| compound | symmetry | functional | static k value | expt. |
|---|---|---|---|---|
| BeMg3Se4 | I-42m | PBEsol | 7.8 | - |
| MgO | Fm-3m | r²SCAN+D3(BJ) | 9.3 | static permittivity = 9.8 (periclase) |